First-principles data

rubidium manganese bromide [#194] was studied in r²SCAN+U+rVV10 (remark: elastically unstable), where its density equals 4.13 g/cm³. Experiment gives it a density of 4 g/cm³ (CsNiCl3 type, X-ray diffraction).
Within r²SCAN+U shifted to the HSE06 gap, CoFeF₆ [#2] is found to have an onset of direct absorption at 1 per μm of 3.96 eV, a calculated onset above band gap of 0.10 eV, an onset of direct absorption at 10 per μm of 4.33 eV, a direct absorption at 589 nm of 0.00 per μm and an efficiency of an ideal solar cell 0.5 μm thick by direct absorption of 0.0 %.
LaCo₂GeN [#63] was studied in r2SCAN meta-GGA, where its net moment equals 0.00 μB/atom.
LaPtCrO₆ [#163] was studied in r2SCAN meta-GGA, where its cohesive energy with spin-orbit coupling equals 5.29 eV/atom.